{"compound": "Pb2NbTaO6", "space_group": "P4/mmm", "system": "at 8 GPa", "method": "rSCAN", "density of states N(E) averaged over approximately EF ± 0.2 eV [states/eV per atom]": 0.399}
{"compound": "MgZrPd2", "space_group": "P63/mmc", "method": "EAM (force field)", "remark": "doubtful: it relaxed to a cell whose proportions differ from the given one's by over 8%", "atomic volume [A^3/atom]": 19.1}
{"compound": "BaCaAsH", "space_group": "P6₃mc", "method": "HSE06", "effective mass of electrons [m_0]": 0.96}
{"compound": "ScAl₃BN₅", "space_group": "Cm", "method": "GGA-PBEsol", "effective mass of electrons [m_0]": 0.56}
{"compound": "AlSF", "space_group": "P-1", "method": "optPBE-vdW", "calculated bandgap [eV]": 3.67}
{"compound": "Fe-Pt-Pd compound FePt₃Pd₃", "space_group": "Cm", "method": "PBEsol+DMFT", "largest persistent d-electron local moment in the paramagnet [μ_B]": 2.914, "maximum instantaneous local moment of a d shell [μ_B]": 3.056}
{"compound": "RbLiGeF₆", "space_group": "P312", "system": "(112̄0) biaxial strain, ε = +3%", "method": "mBEEF", "median optical transition energy E_med [eV]": 16.48}
{"compound": "lanthanum palladium antimonide LaPd₆Sb", "space_group": "P4/mmm", "method": "r²SCAN", "density of states N(E) averaged over approximately EF ± 0.2 eV [states/eV per atom]": 0.317, "Hill-averaged shear modulus GH [GPa]": 43.35, "Hill-averaged Young's modulus [GPa]": 117.5, "elastic constant C11 [GPa]": 183.7, "elastic constant C12 [GPa]": 101.3, "elastic constant C13 [GPa]": 117.9}
{"compound": "Y-In-Al compound Y₃In₄Al₂", "space_group": "C2/m", "method": "r²SCAN", "atomic volume [A^3/atom]": 23.7}
{"compound": "Cu2ZnGeTe4", "space_group": "I-42m", "method": "HSE06", "calculated bandgap [eV]": 0.39}
{"compound": "CsIF6", "space_group": "R-3m", "method": "MS2", "median optical transition energy E_med [eV]": 8.110}
{"compound": "Co-Pd-Pt compound CoPd₃Pt₃", "space_group": "R3m", "method": "r²SCAN", "density of states N(E) averaged over approximately EF ± 0.2 eV [states/eV per atom]": 1.229, "spin polarization near the Fermi level [%]": -32.11, "largest atomic spin magnetic moment [μ_B]": 2.194}